| Formula | Symmetry | System | Functional | Remark | Result | lab value |
|---|---|---|---|---|---|---|
| FeRhCu2 | P4/mmm | - | PET-OMat-S (machine-learned potential) | - | Voigt–Reuss–Hill shear modulus 59.78 GPa; Hill Young's modulus E_H 158.8 GPa; single-crystal elastic constant C11 193.9 GPa; single-crystal elastic constant C12 144.3 GPa; single-crystal elastic constant C13 126.7 GPa; single-crystal elastic constant C33 200.8 GPa | - |
| ordered SnS0.2Te0.8 | R-3m | - | MACE-MPA-0 (machine-learned potential) | - | Voigt–Reuss–Hill shear modulus 20.29 GPa; Hill Young's modulus E_H 52.14 GPa; single-crystal elastic constant C11 66.43 GPa; single-crystal elastic constant C12 24.81 GPa; single-crystal elastic constant C13 31.79 GPa; single-crystal elastic constant C33 54.56 GPa | - |
| RbNa2Bi | Pmmn | - | MACE-MPA-0 (machine-learned potential) | - | Voigt–Reuss–Hill shear modulus 7.42 GPa; Hill Young's modulus E_H 18.79 GPa; structural energy difference relative to the Fm-3m form -14.02 meV per atom; VRH Poisson's ratio 0.266; polycrystalline P-wave velocity 2.514 km/s; polycrystalline transverse sound velocity 1.419 km/s | - |
| CuAg2NbS3Te | Cc | - | PET-MAD-S 1.6 (machine-learned potential) | - | Voigt–Reuss–Hill shear modulus 11.97 GPa; Hill Young's modulus E_H 31.01 GPa; highest phonon frequency at q = 0 for the cell used in the calculation 410.8 1/cm; energy relative to the Cm ordering with 67% unlike pairs 13.10 meV per atom; VRH Poisson's ratio 0.295; polycrystalline P-wave velocity 2.960 km/s | - |
| WCoNi2 | I4/mmm | - | PET-OMat-S (machine-learned potential) | - | Voigt–Reuss–Hill shear modulus 111.4 GPa; Hill Young's modulus E_H 290.0 GPa; single-crystal elastic constant C11 344.1 GPa; single-crystal elastic constant C12 226.4 GPa; single-crystal elastic constant C13 171.2 GPa; single-crystal elastic constant C33 361.9 GPa | - |
| Cs2PdH6 | Fm-3m | on the lattice of Rb2PdH6 | GGA-PBEsol | - | Voigt–Reuss–Hill shear modulus 4.79 GPa; Hill Young's modulus E_H 13.50 GPa; single-crystal elastic constant C11 30.78 GPa; single-crystal elastic constant C12 22.03 GPa; single-crystal elastic constant C44 5.08 GPa | - |
| GeS2 | P4_2/nmc | - | r2SCAN+D3(BJ) | - | Voigt–Reuss–Hill shear modulus 19.21 GPa; Hill Young's modulus E_H 48.43 GPa; single-crystal elastic constant C11 156.2 GPa; single-crystal elastic constant C12 -3.05 GPa; single-crystal elastic constant C13 12.38 GPa | GeS2 (amorphous): shear modulus 6.06 GPa (glass, listed for glass transition range), Young's modulus 20 GPa |
| Cu4CdSn | C2/m | - | PET-MAD-S 1.6 (machine-learned potential) | - | Voigt–Reuss–Hill shear modulus 35.04 GPa; Hill Young's modulus E_H 94.65 GPa; VRH Poisson's ratio 0.351; polycrystalline P-wave velocity 4.085 km/s; polycrystalline transverse sound velocity 1.959 km/s; Debye temperature Θ_D from the average sound velocity 267.6 K | - |
| Ni4Ag5Cu | P4/mmm | - | EAM (force field) | - | Voigt–Reuss–Hill shear modulus 36.85 GPa; Hill Young's modulus E_H 100.6 GPa; single-crystal elastic constant C11 184.9 GPa; single-crystal elastic constant C12 78.15 GPa; single-crystal elastic constant C13 112.6 GPa; single-crystal elastic constant C33 141.6 GPa | - |
| ReRuIr4 | P2/m | - | PET-OMat-S (machine-learned potential) | - | Voigt–Reuss–Hill shear modulus 198.0 GPa; Hill Young's modulus E_H 493.4 GPa; VRH Poisson's ratio 0.246; polycrystalline P-wave velocity 5.392 km/s; polycrystalline transverse sound velocity 3.130 km/s; Debye temperature Θ_D from the average sound velocity 424.4 K | - |
| Hf2CoIn | P4/mmm | - | PET-OMat-S (machine-learned potential) | - | Voigt–Reuss–Hill shear modulus 28.06 GPa; Hill Young's modulus E_H 77.58 GPa; single-crystal elastic constant C11 164.9 GPa; single-crystal elastic constant C12 75.58 GPa; single-crystal elastic constant C13 92.24 GPa; single-crystal elastic constant C33 141.5 GPa | - |
| Cs2RuI6 | Fm-3m | - | MACE-MPA-0 (machine-learned potential) | - | Voigt–Reuss–Hill shear modulus 2.98 GPa; Hill Young's modulus E_H 7.92 GPa; single-crystal elastic constant C11 9.99 GPa; single-crystal elastic constant C12 6.66 GPa; single-crystal elastic constant C44 4.39 GPa; VRH Poisson's ratio 0.330 | - |
| ordered AgCl0.5I0.5 | P3m1 | - | PET-OMAD-S (machine-learned potential) | - | Voigt–Reuss–Hill shear modulus 3.90 GPa; Hill Young's modulus E_H 11.25 GPa; single-crystal elastic constant C11 40.51 GPa; single-crystal elastic constant C12 32.23 GPa; single-crystal elastic constant C13 28.49 GPa; single-crystal elastic constant C33 36.71 GPa | - |
| Cu2Ag | I4/mmm | in the Pd2Ag lattice | EAM (force field) | - | Voigt–Reuss–Hill shear modulus 22.73 GPa; Hill Young's modulus E_H 62.69 GPa; single-crystal elastic constant C11 135.6 GPa; single-crystal elastic constant C12 50.13 GPa; single-crystal elastic constant C13 74.28 GPa; single-crystal elastic constant C33 107.8 GPa | - |
| LiRhSe2 | P-3m1 | pressurized to 4 GPa | r²SCAN | - | Voigt–Reuss–Hill shear modulus 42.62 GPa; Hill Young's modulus E_H 108.9 GPa; single-crystal elastic constant C11 171.9 GPa; single-crystal elastic constant C12 68.46 GPa; single-crystal elastic constant C13 54.29 GPa | - |
| PbSnMgSe3 | P2_1/m | - | SevenNet-0 (machine-learned potential) | - | Voigt–Reuss–Hill shear modulus 10.66 GPa; Hill Young's modulus E_H 27.82 GPa; VRH Poisson's ratio 0.304; polycrystalline P-wave velocity 2.649 km/s; polycrystalline transverse sound velocity 1.405 km/s; Debye temperature Θ_D from the average sound velocity 150.3 K | - |
| HfZrTaO6 | I4mm | - | MACE-MPA-0 (machine-learned potential) | - | Voigt–Reuss–Hill shear modulus 87.86 GPa; Hill Young's modulus E_H 237.3 GPa; single-crystal elastic constant C11 384.2 GPa; single-crystal elastic constant C12 295.3 GPa; single-crystal elastic constant C13 118.6 GPa; single-crystal elastic constant C33 550.9 GPa | - |
| Mg2HgSSe2 | Cmc2_1 | - | r²SCAN | - | Voigt–Reuss–Hill shear modulus 16.83 GPa; Hill Young's modulus E_H 45.63 GPa; VRH Poisson's ratio 0.356; polycrystalline P-wave velocity 4.013 km/s; polycrystalline transverse sound velocity 1.899 km/s | - |
| Y2TaNbO8 | P2 | - | SevenNet-l3i5 (machine-learned potential) | - | Voigt–Reuss–Hill shear modulus 61.75 GPa; Hill Young's modulus E_H 160.5 GPa; VRH Poisson's ratio 0.300; polycrystalline P-wave velocity 5.839 km/s; polycrystalline transverse sound velocity 3.123 km/s; Debye temperature Θ_D from the average sound velocity 445.5 K | - |
| MgS | P6_3mc | relaxed from P63mc | r²SCAN | - | Voigt–Reuss–Hill shear modulus 21.50 GPa; Hill Young's modulus E_H 57.73 GPa; single-crystal elastic constant C11 92.42 GPa; single-crystal elastic constant C12 51.62 GPa; single-crystal elastic constant C13 40.14 GPa | - |
| Pd7Ge | Fm-3m | - | GFN1-xTB (tight binding) | - | Voigt–Reuss–Hill shear modulus 9.41 GPa; Hill Young's modulus E_H 27.61 GPa; single-crystal elastic constant C11 141.2 GPa; single-crystal elastic constant C12 135.4 GPa; single-crystal elastic constant C44 19.64 GPa; VRH Poisson's ratio 0.467 | - |
| YHfTi2N4 | P2/m | - | PET-OMat-S (machine-learned potential) | - | Voigt–Reuss–Hill shear modulus 146.2 GPa; Hill Young's modulus E_H 359.4 GPa; VRH Poisson's ratio 0.229; polycrystalline P-wave velocity 7.336 km/s; polycrystalline transverse sound velocity 4.350 km/s; Debye temperature Θ_D from the average sound velocity 640.0 K | - |
| K2InH5 | P4/mmm | - | DFT-LDA | - | Voigt–Reuss–Hill shear modulus 12.93 GPa; Hill Young's modulus E_H 32.24 GPa; single-crystal elastic constant C11 40.11 GPa; single-crystal elastic constant C12 1.43 GPa; single-crystal elastic constant C13 11.95 GPa | - |
| Co4CuRhAl2 | Cmmm | - | PET-OMat-S (machine-learned potential) | - | Voigt–Reuss–Hill shear modulus 57.64 GPa; Hill Young's modulus E_H 154.3 GPa; VRH Poisson's ratio 0.338; polycrystalline P-wave velocity 5.471 km/s; polycrystalline transverse sound velocity 2.704 km/s; Debye temperature Θ_D from the average sound velocity 394.6 K | - |
| Al | Fm-3m | - | HSE | doubtful: the k-mesh, or the interpolation on it, may be too coarse | Voigt–Reuss–Hill shear modulus 23.08 GPa; Hill Young's modulus E_H 63.29 GPa | shear modulus 25.5 GPa (fcc), Young's modulus 69 GPa (293 K) |
| LaY3Ag2 | P4/mmm | - | SevenNet-l3i5 (machine-learned potential) | - | Voigt–Reuss–Hill shear modulus 16.51 GPa; Hill Young's modulus E_H 44.31 GPa; single-crystal elastic constant C11 68.41 GPa; single-crystal elastic constant C12 33.98 GPa; single-crystal elastic constant C13 38.67 GPa; single-crystal elastic constant C33 61.27 GPa | - |
| Ba3SSe2 | Immm | - | PET-OMAD-S (machine-learned potential) | - | Voigt–Reuss–Hill shear modulus 21.50 GPa; Hill Young's modulus E_H 54.62 GPa; VRH Poisson's ratio 0.270; polycrystalline P-wave velocity 3.741 km/s; polycrystalline transverse sound velocity 2.100 km/s; Debye temperature Θ_D from the average sound velocity 214.4 K | - |
| VRuFeIn | F-43m | - | PET-OMat-S (machine-learned potential) | - | Voigt–Reuss–Hill shear modulus 65.68 GPa; Hill Young's modulus E_H 176.9 GPa; single-crystal elastic constant C11 270.6 GPa; single-crystal elastic constant C12 153.1 GPa; single-crystal elastic constant C44 70.75 GPa; VRH Poisson's ratio 0.347 | - |
| Sr2GaSiP | P21/m | - | PET-OMat-S (machine-learned potential) | - | Voigt–Reuss–Hill shear modulus 19.73 GPa; Hill Young's modulus E_H 50.02 GPa; VRH Poisson's ratio 0.267; polycrystalline P-wave velocity 4.185 km/s; polycrystalline transverse sound velocity 2.358 km/s; Debye temperature Θ_D from the average sound velocity 255.8 K | - |
| ScPt2Hg | P4/mmm | - | r²SCAN | doubtful: differences from other cells or methods may come from unequal k-meshes, smearings or other settings | Voigt–Reuss–Hill shear modulus 44.50 GPa; Hill Young's modulus E_H 122.4 GPa; single-crystal elastic constant C11 203.3 GPa; single-crystal elastic constant C12 142.9 GPa; single-crystal elastic constant C13 136.6 GPa; single-crystal elastic constant C33 238.8 GPa | - |
| V2Mn3CoSn2 | R3m | - | MACE-MPA-0 (machine-learned potential) | - | Voigt–Reuss–Hill shear modulus 53.15 GPa; Hill Young's modulus E_H 140.1 GPa; single-crystal elastic constant C11 212.7 GPa; single-crystal elastic constant C12 96.58 GPa; single-crystal elastic constant C13 76.33 GPa; single-crystal elastic constant C33 231.2 GPa | - |
| LaSr3Pd | I4mm | - | HSE | - | Voigt–Reuss–Hill shear modulus 10.65 GPa; Hill Young's modulus E_H 26.53 GPa; single-crystal elastic constant C11 34.44 GPa; single-crystal elastic constant C12 12.29 GPa; single-crystal elastic constant C13 9.83 GPa; single-crystal elastic constant C33 25.51 GPa | - |